DFT results

With r²SCAN+rVV10, we obtain for a Tl(10-11)/MoP2(010) stack a work of separation of 1.07 J/m², a shortest distance across of 2.96 Å and a contact potential of -1.15 eV.
Calculations on the interface between Ir(111) and Pb-terminated PbTiO3(100) with r²SCAN+rVV10 with HSE06 band edges yield an electron barrier of 1.36 eV.
Calculations on a RbSmSe2(10-14)/ZnGeP2(110) stack with r²SCAN+rVV10 yield a work of separation of 0.497 J/m², a shortest distance across of 2.49 Å and an interface dipole of -1.02 eV.
With r²SCAN+rVV10, we obtain for Fm-3m Ir(111) on Pnnm InS(010), fit 2 (remark: this method failed a lab check: work of separation) a work of separation of 2.20 J/m².
With r²SCAN, we obtain for the Sb3W–amorphous HfSiO4 interface (remark: a learned potential made the glass; this method failed a lab check: effective work function on HfO₂) an effective work function of 4.66 eV.
With r²SCAN+rVV10, we obtain for a KLaO2(0001)/WSe2(0001) stack a work of separation of 0.228 J/m², a shortest distance across of 3.27 Å and an interface dipole of -1.83 eV.
With r²SCAN+rVV10, we obtain for an Au(111)/BeSiN2(010) stack (remark: this method failed a lab check: work of separation) a work of separation of 1.24 J/m².
Calculations on the Cs2S(100)/GaP(100) heterojunction with r²SCAN+rVV10 with HSE06 band edges yield a valence offset (film less substrate) of -0.693 eV and a conduction offset (film less substrate) of 0.312 eV.